First-principles data

Crystal & Symmetry & Functional & Remark & Result \\
\hline
Sr2TmSbO6 & P21/c & HSE06 & - & ε$_{∞}$ 3.57; index of refraction 1.89; birefringence 0.008; R (below E$_{g}$) 0.095; optical polarizability 15.2 Å³ per formula unit \\
NbI3 & C2/m & r²SCAN+rVV10 and HSE06 & has imaginary modes & ε$_{∞}$ 6.29; index of refraction 2.51; birefringence 0.750; R (below E$_{g}$) 0.185; optical polarizability 22.1 Å³ per formula unit; max. polar LO freq. 212 cm^-1 \\
VZnO$_{3}$ & P-1 & HSE06 & - & ε$_{∞}$ 4.97; index of refraction 2.23; birefringence 0.315; R (below E$_{g}$) 0.145; optical polarizability 7.05 Å³ per formula unit \\
AuAgS$_{4}$ & P2/c & r2SCAN & - & ε$_{∞}$ 11.9; ionic contribution to the dielectric constant 2.28; index of refraction 3.45; birefringence 1.248; R (below E$_{g}$) 0.303; optical polarizability 23.5 Å³ per formula unit \\
hannebachite (Ca$_{2}$(SO$_{3}$)$_{2}$·H$_{2}$O) & - & HSE06 & - & ε$_{∞}$ 2.59; index of refraction 1.61; birefringence 0.034; R (below E$_{g}$) 0.054; optical polarizability 13.9 Å³ per formula unit \\
Cu$_{2}$Li$_{2}$TeO$_{6}$ & C2/m & r²SCAN and HSE06 & - & ε$_{∞}$ 3.60; ionic contribution to the dielectric constant 7.94; index of refraction 1.90; birefringence 0.378; R (below E$_{g}$) 0.096; optical polarizability 13.1 Å³ per formula unit \\
FeMnLa$_{3}$S$_{7}$ & P6$_{3}$ & HSE06 & - & ε$_{∞}$ 6.72; index of refraction 2.59; birefringence 0.013; R (below E$_{g}$) 0.197; optical polarizability 43.0 Å³ per formula unit \\
CuZnCoF6 & C2/c & r²SCAN+U and HSE06 & - & ε$_{∞}$ 2.45; ionic contribution to the dielectric constant 4.09; index of refraction 1.56; birefringence 0.044; R (below E$_{g}$) 0.048; optical polarizability 7.97 Å³ per formula unit \\
TiO$_{7}$I$_{2}$ & Cmc2$_{1}$ & HSE06 & - & ε$_{∞}$ 4.20; index of refraction 2.05; birefringence 0.290; R (below E$_{g}$) 0.118; optical polarizability 18.2 Å³ per formula unit \\
Ga$_{2}$Zn$_{3}$CdAg$_{2}$S$_{8}$ & P1 & HSE06 & - & ε$_{∞}$ 5.38; index of refraction 2.32; birefringence 0.029; R (below E$_{g}$) 0.158; optical polarizability 48.1 Å³ per formula unit \\